Compound, System, Method, Remark, Result
a-In-Zn-O (cation ratio In:Zn = 1:2), "O atom (bonded to 1 In and 3 Zn; 2.91 Å from the defect) at an O vacancy holding one H (charge +1; as H on metal; the missing O was bonded to 4 In; nearest metals In at 1.9 Å, In at 2.2 Å, In at 2.5 Å, Zn at 2.9 Å and In at 2.9 Å)", HSE06 on r2SCAN geometries, such values missed their lab check; a learned potential made the glass, nuclear quadrupole coupling constant C_Q of ¹⁷O -2.24 MHz
"InGaZnO4 (amorphous, low density, 5.53 g/cm³)", "O atom (bonded to 2 Ga and 1 Zn; 2.95 Å from the defect) at an O vacancy holding one H (charge -1; as H on metal; the missing O was bonded to 1 In and 2 Ga; nearest metals Ga at 1.6 Å, In at 2.3 Å, Ga at 2.6 Å, Zn at 3.5 Å and Ga at 3.5 Å)", r2SCAN meta-GGA, "such values missed their lab check; a learned potential made the glass; metals trap two of the electrons, and in HSE06 such forms are almost never as stable as charge +1; includes a lasting rearrangement of the glass", nuclear quadrupole coupling constant C_Q of ¹⁷O 5.15 MHz; EFG asymmetry parameter η 0.81
amorphous 4:2:3 indium-gallium-zinc oxide, "O atom (bonded to 2 In and 1 Zn; 2.67 Å from the defect) at an O vacancy (charge +2; the missing O was bonded to 4 In; nearest metals In at 2.3 Å, In at 2.3 Å, In at 2.6 Å, In at 2.6 Å and In at 3.3 Å)", r2SCAN meta-GGA, such values missed their lab check; a learned potential made the glass, nuclear quadrupole coupling constant C_Q of ¹⁷O 5.27 MHz; EFG asymmetry parameter η 0.17
amorphous 5:1:3 indium-gallium-zinc oxide, "O atom (bonded to 1 In and 2 Zn; to 1 In and 3 Zn without the defect; 3.13 Å from the defect) at interstitial H (charge -1; as H on metal; nearest metals Zn at 1.7 Å, In at 2.0 Å, In at 3.0 Å, Zn at 3.1 Å and In at 3.5 Å)", HSE06 on r2SCAN geometries, such values missed their lab check; a learned potential made the glass; usually not the lowest form at this charge, nuclear quadrupole coupling constant C_Q of ¹⁷O 2.90 MHz
amorphous 1:1:4 indium-gallium-zinc oxide, "O atom (bonded to 2 In and 1 Zn; 3.76 Å from the defect) at interstitial H (charge -1; as a hydroxyl; nearest metals Zn at 2.2 Å, Zn at 2.3 Å, In at 2.5 Å, Zn at 2.7 Å and Zn at 2.9 Å)", LAK on r2SCAN geometries, "such values missed their lab check; a learned potential made the glass; metals trap two of the electrons, and in HSE06 such forms are almost never as stable as charge +1; includes a lasting rearrangement of the glass", nuclear quadrupole coupling constant C_Q of ¹⁷O 4.09 MHz
amorphous Ga2O3, "O atom (bonded to 3 Ga at 1.84 to 2.00 Å), quenched, defect-free, sample ID 4", r2SCAN with semicore states, such values missed their lab check; a learned potential made the glass, nuclear quadrupole coupling constant C_Q of ¹⁷O 5.46 MHz
amorphous 2:2:1 indium-gallium-zinc oxide, "O atom (bonded to 2 In and 1 Ga at 1.88 to 2.18 Å), quenched, defect-free, sample ID 3", HSE06 on r2SCAN geometries, such values missed their lab check; a learned potential made the glass, nuclear quadrupole coupling constant C_Q of ¹⁷O 4.55 MHz
a-In-Zn-O (cation ratio In:Zn = 1:3), "O atom (bonded to 1 In and 3 Zn at 1.96 to 2.32 Å), quenched, defect-free, sample ID 3", r2SCAN meta-GGA, such values missed their lab check; a learned potential made the glass, nuclear quadrupole coupling constant C_Q of ¹⁷O -2.51 MHz; EFG asymmetry parameter η 0.77